Computed values

According to r²SCAN, Pd₆La₂AsP [Pmmn, #59] has a nearest-neighbour Pd–P distance of 2.34 Å, a nearest-neighbour Pd–As distance of 2.47 Å and a nearest-neighbour La–Pd distance of 3.00 Å.
According to r²SCAN, RhPd₂Se₄ [P1̄, #2] has an average atomic basin volume of palladium from Bader analysis of 16.9 Å³, an average atomic basin volume of rhodium from Bader analysis of 15.7 Å³ and an average atomic basin volume of selenium from Bader analysis of 21.6 Å³.
According to r²SCAN+rVV10, MgPbGeCl₆ [P3̄1c, #163] has a nearest-neighbour Mg–Cl distance of 2.50 Å, a nearest-neighbour Ge–Cl distance of 2.65 Å and a nearest-neighbour Pb–Cl distance of 2.89 Å.
According to r²SCAN, Zn₅AuRh₄ [P4/mmm, #123] has a Re εr at 633 nm wavelength of -4.0 and an imaginary part of the dielectric function at 633 nm of 18.
According to r²SCAN, Ir₄CaP₃ [P4/mmm, #123] has a D(EF) with spin-orbit interaction of 0.22 per eV per atom and an E_coh (SOC) of 5.45 eV atom⁻¹.
According to r²SCAN+rVV10, Cd₂MgBr₆ [C2/m, #12] has a density-of-states mass md* for holes of 4.9 mₑ, a Nv at 300 K of 2.7e+20 per cm³ and a ΔE(VB1–VB2) of 0.00 eV.
At the r²SCAN level, IrTi₃Zr₂ [R3̄m, #166] shows an average atomic basin volume of zirconium from Bader analysis of 18.5 Å³, an average atomic basin volume of titanium from Bader analysis of 14.5 Å³ and an average atomic basin volume of iridium from Bader analysis of 29.4 Å³.
According to r²SCAN, CrLa₃S₆ [Pnnm, #58] has a K0 of 78 GPa.